Computed values

4H-SiC, Zn substitutional on C, 4H polytype, hexagonal carbon site, q = +1, 3 unpaired spins, without phonon-carrier scattering, defect density 1e20 cm⁻³ | HSE06 (partly with r2SCAN force constants) + T-matrix and Boltzmann transport (remark: the same calculation in r2SCAN missed its lab check on dopants that give free carriers; the defect's scattering is probably a little low; leaves out scattering by the defect's spin or reorientation; from a small supercell, whose images affect the defect strongly) | average rate of phonon scattering by defects at 2 THz from bond-stiffness changes alone 0.28 ns⁻¹ | average rate of phonon scattering by defects at 3 THz from bond-stiffness changes alone 1.6 ns⁻¹ | average rate of phonon scattering by defects at 4 THz from bond-stiffness changes alone 6.7 ns⁻¹ | average rate of phonon scattering by defects at 6 THz from bond-stiffness changes alone 260 ns⁻¹ | average rate of phonon scattering by defects at 8 THz from bond-stiffness changes alone 130 ns⁻¹ | average rate of phonon scattering by defects at 12 THz from bond-stiffness changes alone 110 ns⁻¹